Calculated properties

Ir migration by the vacancy mechanism in HfB2 [P6/mmm] (on Hf's site, paired with a vacancy of Hf, rich limits set by the pure elements or spontaneous vacancies, ignoring other compounds) was studied in optB86b-vdW on r²SCAN geometries (remark: the same calculation in r2SCAN missed its lab check; may not be converged with the cell's size; diffusion in real samples may be far faster), where its diffusion activation energy at the equilibrium vacancy concentration under Hf-rich conditions equals 9.14 eV and its diffusion activation energy at the equilibrium vacancy concentration under B-rich conditions equals 6.02 eV. the reaction Ti(CH3CH(CH3)O)4* → Ti(CH3CH(CH3)O)3(CH3C(CH3)O)* + H* on Si-terminated C54-TiSi2(111) precovered with 2.8 CH3CH(CH3)O per nm² (slab cell with a surface area of 1.82 nm²) was studied in harmonic transition-state theory on RPBE//rev-vdW-DF2 (remark: the surface itself rearranges; the search may have missed a lower arrangement of the layer; may be too fast, as any rise to the separated fragments isn't counted), where its log10 of the reactive sticking probability at 300 °C, assuming no blocking by the layer equals -30.9. the reaction Hf(N(CH3)2)2(NH3)(Cp)* → Hf(N(CH3)2)2(Cp)* + NH3* on Hf/N-terminated HfN(100) was studied in optB88-vdW//rev-vdW-DF2 (remark: the same calculation in rev-vdW-DF2 missed its lab check), where its activation energy from the adsorbed reactant equals 0.25 eV. Within ωB97M-V/C-PCM//B3LYP-D4, the aqueous cleavage of the Si-N bond of Si(SiH3)(NH2)2-NHSiH3 (a cluster model of silicon-rich nitride) by HF with H3O⁺ (extra explicit H2O: 3, etchant: 1 mol/L, preassociated, mechanism: associative) (remark: this method missed its lab check; in ωB97M-V/SMD it lies below a neighboring minimum, so is no barrier from that side) is found to have a Gibbs free energy change from the isolated reactants to the second transition state (involving 2 H transfers) at 25 °C of -33.6 kJ mol⁻¹.